| formula | space group | case | functional | remark | result |
|---|---|---|---|---|---|
| CdHgS2 | C2 | - | HSE06+D3(BJ) | - | maximum zone-centre phonon frequency ω_max of the modelled cell 340.9 cm^-1 |
| Ca3ZnO4 | I4/mmm | - | vdW-DF | - | bulk modulus B0 107 GPa |
| Mg2SiGeAs4 | I-4 | - | SG4 | without LO-TO splitting | highest optical phonon frequency at Γ 388 cm^-1 |
| SbRh3 | Pm-3m | biaxially strained by -2.4% in the (001) plane | GGA-PBEsol | - | DOS within ~0.2 eV of EF 0.576 states/eV per atom; average electron speed at the Fermi level 3.432 10⁵ m/s; strain energy per atom 20.10 meV/atom; average in-plane normal stress (+ tensile, − compressive) -9.241 GPa |
| Rh2CuSn | Fm-3m | on the lattice of Rh2CuGe | DFT-LDA | - | calculated bandgap 0.00 eV |
| Sn7C | P-43m | - | GGA-PBEsol | - | volume 29.3 Å^3/atom |
| Ga3In2N4Sb | Cm | - | DFT-LDA | - | volume 15.2 Å^3/atom |
| Pd2Fe7 | P-31m | - | r2SCAN+SOC | - | DOS within ~0.2 eV of EF 0.560 states/eV per atom; highest spin moment of any atom 3.009 Bohr magnetons; largest magnitude of the atomic orbital moment μL 0.053 Bohr magnetons |
| Cd4S2SeTe | R3m | +0.75% uniaxial deformation along [1-100] | Stillinger-Weber (force field) | - | volume 27.7 Å^3/atom |
| MgHfPtZn | F-43m | - | DFT-LDA | - | volume 16.0 Å^3/atom |
| CuAuI2 | P-4m2 | - | GGA-PBEsol | - | volume 29.2 Å^3/atom |
| Ti2RuSi2 | Immm | biaxially strained by +1.6% in the (001) plane | HSE | - | lowest zone-centre optic mode frequency (negative when imaginary) 136.4 cm^-1 |
| Ni5Sb | Cmmm | - | GGA-PBEsol | - | volume 11.7 Å^3/atom |
| YLu2TaO7 | Cmcm | - | r2SCAN+D3(BJ) | - | hole effective mass mh* harmonically averaged over directions 1.627 m0 |
| Pt5Cd | P4/mmm | - | HSE | - | lowest zone-centre optic mode frequency (negative when imaginary) 30.32 cm^-1 |
| In4Al2NSbAs4 | Pm | +0.5% uniaxial deformation along [100] | PET-MAD-S 1.6 (machine-learned potential) | - | volume 25.0 Å^3/atom |
| HfPdAgSn | F-43m | - | HSE | without LO-TO splitting | highest optical phonon frequency at Γ 136 cm^-1 |
| AgMg2AlSe4 | I-42m | - | GGA-PBEsol | - | elastic stiffness constant C33 63.53 GPa; elastic stiffness constant C44 22.06 GPa; isotropic Poisson ratio (VRH) 0.363; longitudinal wave velocity of the polycrystalline aggregate 4.263 km s⁻¹; speed of sound (shear waves, polycrystal) 1.979 km s⁻¹; Debye temperature from elastic wave velocities 226.7 K |
| ZrNbV4 | F-43m | - | HSE | - | calculated bandgap 0.00 eV |
| YSc4InN6 | P-3m1 | - | r²SCAN | - | bulk modulus B0 199 GPa |
| W3NbC2N2 | Pmm2 | - | GGA-PBEsol | without LO-TO splitting | highest optical phonon frequency at Γ 691 cm^-1 |
| In3B4P6As | R3m | - | PET-OMat-S (machine-learned potential) | without LO-TO splitting | highest optical phonon frequency at Γ 755 cm^-1 |
| Cs2K2Mg4SbAs3 | I4mm | biaxially strained by -1.5% in the (001) plane | mBEEF | - | volume 30.8 Å^3/atom |
| Hf3TiSe8 | P1 | - | SevenNet-0+D3(BJ) (machine-learned potential) | - | bulk modulus B0 61 GPa |
| HfTi2Fe3Al6 | Imm2 | - | r²SCAN | - | formation energy per atom -0.25 eV/atom |
| BaMg2As2O8 | R-3 | - | GGA-PBEsol | - | electron band mass 0.43 m0 |
| TaHfMo2P4 | Pmm2 | - | r²SCAN | - | volume 15.6 Å^3/atom |
| Mg3PdAl3Ge2 | P-62m | - | r²SCAN | - | formation energy per atom -0.39 eV/atom |
| Ca2Ru2GaSi | P4mm | - | r²SCAN | - | volume 20.6 Å^3/atom |
| Hf4ZnP | I422 | - | r²SCAN | - | density ρ 12.15 g/cm^3; mean NN distance 2.731 Å; a-axis lattice constant 6.493 Å; unit-cell edge length c 5.256 Å; ⟨d⟩ from the Zn site to its 10 NNs 2.751 Å |
| BaRu2O6 | P-31m | - | PBEsol+DMFT | - | largest long-lived d-shell local moment in the paramagnetic state 0.726 Bohr magnetons; maximum equal-time d-shell moment 1.826 Bohr magnetons; quasiparticle mass enhancement 1.814 |
| YNiAuZn | R3m | biaxially strained by +2.25% in the (0001) plane | SevenNet-l3i5 (machine-learned potential) | - | lowest zone-centre optic mode frequency (negative when imaginary) 87.46 cm^-1 |